First-principles data

Calculations on LiAgNb₂O₆ (R3) with DFT (r2SCAN) yield a magnetization M of 0.00 Bohr magnetons per atom.